r2SCAN+rVV10 gives an F atom (in C4F6; bonded to C; F-C 1.34 Å; one of 3 alike) of reacted hexafluorobutadiene (rearranged) on bare (101) surface of anatase TiO2 (adsorbed at a surface density of 0.86 × 10¹⁴ per cm²) (remark: other products may be lower) a height above the adsorbate-free surface's top heavy atom of 2.8 Å.
r2SCAN+rVV10 predicts that a C atom (in C5HF6O2; bonded to 3 F and C; C-F 1.33 to 1.34 Å, C-C 1.54 Å) of reacted hexafluoroacetylacetone (enol) (split into C5HF6O2 (on Hf) and H (on O)) on fluorinated monoclinic HfO2(001) surface with 7.6 bridging F atoms per nm² (adsorbed at a surface density of 0.95 × 10¹⁴ per cm²) (remark: one of several forms of this termination; the surface is metastable, as it has a lower form; other products may be lower) has a height above the adsorbate-free surface's top heavy atom of 3.0 Å.
r2SCAN+rVV10 gives a C atom (bonded to 3 H and C) of intact adsorbed Pt(MeCp)Me3 on bare Si(100) slab with p(2×2) dimer buckling (adsorbed at a surface density of 0.85 × 10¹⁴ per cm²) (remark: partly dissociated, with a bond stretched by over 18%; at best metastable, as a reacted form is lower) a height above the adsorbate-free surface's top heavy atom of 4.3 Å.
r2SCAN+rVV10 predicts that an F atom (in C4F5; bonded to C; F-C 1.30 Å) of reacted hexafluorobutadiene (split into F (on Ga) and C4F5 (on Ga and O)) on clean β-Ga2O3(010) surface (adsorbed at a surface density of 0.73 × 10¹⁴ per cm²) (remark: the surface is metastable, as it has a lower form; other products may be lower) has a height above the adsorbate-free surface's top heavy atom of 1.9 Å.
r2SCAN+rVV10 gives an O atom (bonded to C; O-C 1.15 Å) of intact adsorbed Mo(CO)6 on clean (100)-oriented MgO surface (adsorbed at a surface density of 0.71 × 10¹⁴ per cm²) (remark: a bond of the surface opens) a height above the adsorbate-free surface's top heavy atom of 6.0 Å.
r2SCAN+rVV10 gives a Cl atom (bonded to Si, and to Al of the surface; Cl-Si 2.34 Å, Cl-surface Al 2.33 Å; one of 2 alike) of intact adsorbed SiCl4 on AlN(0001) with 75% F coverage relative to the top-layer Al sites (adsorbed at a surface density of 1.00 × 10¹⁴ per cm²) (remark: the slab has an unscreened polarization field; at best metastable, as a reacted form is lower; a bond of the surface opens) a height above the adsorbate-free surface's top heavy atom of 0.5 Å.
r2SCAN+rVV10 predicts that an F atom (in F5Mo; bonded to Mo; F-Mo 1.82 Å; one of 3 alike) of reacted MoF6 (split into F5Mo (on O and Sn) and F (on Sn)) on bare rutile SnO2(110) (coverage 0.78 per nm²) (remark: other products may be lower) has a height above the adsorbate-free surface's top heavy atom of 1.6 Å.